Simulation summary

Compound & Symmetry & Case & Method & Result \\
\hline
VPtSe4 & C2/m & sheet, 1 layer & HSE06+D3(BJ) & net magnetic moment μ 0.2 Bohr magnetons per atom \\
InMgLi2 & Fm-3m & substitutional copper impurity at the lithium site (CuLi), 1 out of 16 & r2SCAN+SOC & average DOS within approximately ±0.4 eV of the Fermi level 0.265 states/eV per atom \\